First-principles data

formula, case, functional, remark, result
reaction HfCp2* + H* → Hf(Cp)* + CpH* on Hf/N-terminated HfN(100), -, RPBE//rev-vdW-DF2, this method puts whole depositions too far uphill, reaction energy for separately adsorbed reactants and products 0.50 eV
reaction Hf(MeCp)2* → Hf(MeCp)* + (MeCp)* on Si-terminated HfSi(210) (axes b < c < a), -, optB88-vdW//rev-vdW-DF2, this method puts whole depositions too far uphill, reaction energy for separately adsorbed reactants and products -0.18 eV
"acac loss from adsorbed AlH(acac), giving AlH* + acac*, on Pt(111)", acac: acetylacetonate, r2SCAN+rVV10//rev-vdW-DF2, this method puts whole depositions too far uphill; a pose with a barely broken bond is lower, reaction energy for separately adsorbed reactants and products 1.11 eV
reaction Al(CH₃)₃* → Al(CH₃)₂* + CH₃* on the Al/Ni termination of NiAl(110) precovered by CH₃ at 7.5 per nm², 0.94 nm² cell, r2SCAN+rVV10//rev-vdW-DF2, "this method puts whole depositions too far uphill; the layer rearranges into a higher form than its reference, and a lower one may exist; an adsorbed state may be short-lived; the layer rearranges into a lower form than its reference; the layer has a lower arrangement that the search missed", reaction energy for separately adsorbed reactants and products 0.11 eV
CCO* → C2* + O* on Rh(100), -, RPBE//rev-vdW-DF2, not checked against measurements, reaction energy for separately adsorbed reactants and products 1.40 eV
the reaction BH3* → BH2* + H* on Mo(321) precovered with 1.8 acac per nm², "1.67 nm² cell, acac: acetylacetonate", r2SCAN+rVV10//rev-vdW-DF2, not checked against measurements; the layer has a lower arrangement that the search missed, reaction energy for separately adsorbed reactants and products -0.84 eV
reaction CH3OH* → CH3* + OH* on Ir(111) precovered with 1.9 hfac per nm², "1.61 nm² cell, hfac: hexafluoroacetylacetonate", optB88-vdW//rev-vdW-DF2, "not checked against measurements; the layer rearranges into a higher form than its reference, and a lower one may exist", reaction energy for separately adsorbed reactants and products 0.29 eV
the reaction Al(N(CH3)2)(acac)* → Al(N(CH3)2)* + acac* on Al/Ru-terminated RuAl(110), acac: acetylacetonate, RPBE//rev-vdW-DF2, this method puts whole depositions too far uphill, reaction energy for separately adsorbed reactants and products 0.95 eV
"cleavage of hydrogen from surface-bound CH₃C, with CH₂C and H both staying adsorbed, on Ni₂Al₃(101̄1) terminated by aluminum", -, r2SCAN+rVV10//rev-vdW-DF2, not checked against measurements, reaction energy for separately adsorbed reactants and products 0.32 eV
hydroxylated m-HfO₂(001) (7.6 bridging OH nm⁻²), "reaction O-TaCl4* + H2O → O-TaCl3(OH)* + HCl (co-reactant's ligand exchange; following O-H* + TaCl5 → O-TaCl4* + HCl; the grafted Ta is bonded to two O of the surface), 1.06 nm² cell", RPBE//r2SCAN+rVV10, not checked against measurements; other bonds change too, reaction energy with reactants and products at infinite separation 0.21 eV
Ge(110):F (1 F per top Ge), "etch step (*Ge)(*GeF)2GeF + HCl(g) → (*Ge)(*GeF)GeClF + *GeHF (HCl breaking the Ge-Ge chain bond), 1.36 nm² cell", HSE06-D3(BJ)//r2SCAN+rVV10, not checked against measurements; other bonds change too, relative energy of the product at the best site found (separated reactants as zero) 0.44 eV
reaction Zr(CH3NCH2)* → Zr* + CH3NCH2* on Al-terminated D023-ZrAl3(110), -, optB88-vdW//rev-vdW-DF2, this method puts whole depositions too far uphill, reaction energy for separately adsorbed reactants and products 0.65 eV
otherwise clean (101̄0)-oriented GaN surface, "reaction H2O(g) + C2H5* → OH* + C2H6(g) (exchange with a surface group; the molecule's H atom bonds to the surface group's C atom, and the rest of the molecule stays on the surface) at a surface Ga atom, a neighbouring N bears H, 1.32 nm² cell", ωB97M-V//r2SCAN+rVV10, not checked against measurements, energy of the separated products relative to the separated reactants -0.68 eV
(111) face of β-PbF₂, "ligand transfer F* + HCl → Cl* + HF, which hands Cl to a top Pb atom (originally bonded to 7 F), 1.35 nm² cell", HSE06-D3(BJ)//r2SCAN+rVV10, not checked against measurements; may include a rearrangement of the surface; other bonds change too, ΔE (separated reactants → separated products) -0.26 eV
amorphous SiOCN with 11% H (modelled as Si40O40N18C10H14), "reaction Si-O + HBr → Si-Br + H-O of one molecule with one Si-O bond, at one 1.62 Å bond picked as typical, with the attacked Si bonded to 3 O and 1 N, and the leaving O to 2 Si at an angle of 120° to the bond", PBE0-D3(BJ) on r2SCAN+rVV10 geometries, the same calculation in r2SCAN+rVV10 missed its lab check on reaction energies; the glass is a bond-switching model; the attacked bond doesn't fully break, product-state energy with the free molecule plus empty glass as the zero of energy (negative = more stable) 1.45 eV
"hydrogen abstraction from CH₃CH₂OH* by acac*, yielding CH₃CH₂O* and Hacac*, on Cu(111)", "Hacac: acetylacetone (enol), acac: acetylacetonate", RPBE//rev-vdW-DF2, not checked against measurements, reaction energy for separately adsorbed reactants and products -0.22 eV
the reaction SiH2I2* → SiH2I* + I* on Si-terminated IrSi(011) (axes b < a < c) precovered with 2.5 CH2CHCH2 per nm², 1.57 nm² cell, optB88-vdW//rev-vdW-DF2, not checked against measurements; it may split as it lands, reaction energy for separately adsorbed reactants and products -1.85 eV
splitting of chemisorbed HCl into chlorine and hydrogen adatoms on Ru(0001) pre-covered by chlorine at 6.9 atoms/nm², 1.02 nm² cell, rev-vdW-DF2, not checked against measurements; an adsorbed state may be short-lived, reaction energy for separately adsorbed reactants and products -0.73 eV
"Si(100)-(2×1), with one F on each dimer atom", "etch step F(g) → F (on the site's own Ge), with the surface's Si-Si and Ge-F parted, and Si-F formed (the first reaction of F• near the Ge-Si back bond of (*Si)GeF3; once the site has reacted with 2 F2; Ge in place of the reacting Si atom), 1.18 nm² cell", HSE06-D3(BJ)//r2SCAN+rVV10, not checked against measurements, "energy of reaction, separated reactants to product -3.35 eV"
Si₀.₅Ge₀.₅(100)-(2×1) slab with every dimer atom bonded to a single H, "etch step F2(g) → 2 F (together on its neighbour Si), with the surface's Ge-Si and Si-H parted, and Ge-H formed (the first reaction of F2 near the Ge-Si dimer bond of (*Si)2(*SiH)GeH), at a site where one Ge atom starts bonded to H at 1.54, Si at 2.40, Si at 2.41, Si at 2.44 Å, 1.22 nm² cell", HSE06-D3(BJ)//r2SCAN+rVV10, not checked against measurements; one random arrangement of the alloy; other bonds change too, "energy of reaction, separated reactants to product -7.31 eV"
the reaction CH2C(C)O* → CH2CC* + O* on Al/Cu-terminated η2-CuAl(001) (axes b < c < a), -, optB88-vdW//rev-vdW-DF2, not checked against measurements, reaction energy for separately adsorbed reactants and products -0.22 eV
adsorbed CH₂NH₂ splitting into adsorbed CH₂ and NH₂ on θ-CuAl₂(101) (Al/Cu-terminated), -, rev-vdW-DF2, not checked against measurements, reaction energy for separately adsorbed reactants and products -0.41 eV
otherwise H-saturated Ge(001)(2×1), "reaction CH3* + H* → CH4(g) (recombinative desorption) at neighbouring atoms of two dimers in one row (Ge-CH3 and Sn-H), 2.56 nm² cell", r2SCAN+rVV10, not checked against measurements, "net reaction energy to the desorbed, separated products 0.87 eV; ΔEr to the adsorbed product state, prior to desorption 0.71 eV; energy cost of desorbing the gaseous product from the surface 0.16 eV"
α-cristobalite SiO₂(101) with a single-silanol density of 4.9 nm⁻², "reaction O-SiH2I* + O → O-SiHI* + OH (hydrogen abstraction by a radical; following O-H* + SiH2I2 → O-SiH2I* + HI; the grafted Si is bonded to one O of the surface), 1.63 nm² cell", r2SCAN+rVV10, not checked against measurements, reaction energy with reactants and products at infinite separation -0.74 eV
reaction CCHCHCHCHC* → 2 CHCHC* on Si/Ti-terminated C54-TiSi2(131) (axes a < b < c), -, optB88-vdW//rev-vdW-DF2, not checked against measurements, reaction energy for separately adsorbed reactants and products -0.23 eV
bare InAs(110), "etch step (*AsF)(*F)2InF → the surface without it + InF3(g) (InF3 leaving; once the site has reacted with 3 F2), 1.57 nm² cell", RPBE//r2SCAN+rVV10, not checked against measurements; it's only for a move to another site, reaction energy with the products still adsorbed -0.01 eV
adsorbate-free MgO(100), "etch step *MgCl + HCl(g) → *MgCl-Cl + H (on 1 O) (HCl splitting its H-Cl bond; once the site has reacted with 1 HCl), 1.41 nm² cell", HSE06-D3(BJ)//r2SCAN+rVV10, not checked against measurements; other bonds change too, relative energy of the product (separated reactants = 0) -1.07 eV
splitting of SiBr₂CH₃* into CH₃* and SiBr₂* on the Mo₅Si₃(110) surface with silicon as the outermost layer, -, RPBE//rev-vdW-DF2, not checked against measurements, reaction energy for separately adsorbed reactants and products -0.15 eV
Al(CH₃)₂* fragmentation step giving Al(CH₃)* + CH₃* on an Co(0001) slab, -, optB88-vdW//rev-vdW-DF2, this method puts whole depositions too far uphill, reaction energy for separately adsorbed reactants and products -0.44 eV
adsorbate-free In₂O₃(111) (bixbyite), "ligand transfer O* + SOF2 → O-SOF* + F*, which hands F to a top In atom (originally bonded to 5 O), 1.78 nm² cell", r2SCAN+rVV10, not checked against measurements; a halogen has also taken the site of a surface O, "product energy relative to the isolated reactants, at the most favourable site found -2.35 eV"